We ran optB88-vdW//rev-vdW-DF2 on SiH3SiH2SiH2 adsorbed on Si-terminated CoSi2(111) precovered with 2.7 Me-amd per nm² (1.49 nm² cell, Me-amd: N,N'-dimethylacetamidinate) (remark: the same calculation in rev-vdW-DF2 missed its lab check on clean surfaces; a pose with a barely broken bond is lower; an adsorbed state may be short-lived; the layer has a lower arrangement that the search missed; the clean surface was searched harder than the layer; the clean surface's cell may differ in width) and found that its change in adsorption energy from the clean surface (positive if weaker) is -0.03 eV. We ran RPBE//rev-vdW-DF2 on CH3CH2OH adsorbed on Ir(111) precovered with 1.9 hfac per nm² (1.61 nm² cell, hfac: hexafluoroacetylacetonate) (remark: the same calculation in rev-vdW-DF2 missed its lab check on clean surfaces; the clean surface's cell may differ in width) and found that its change in adsorption energy from the clean surface (positive if weaker) is 0.40 eV.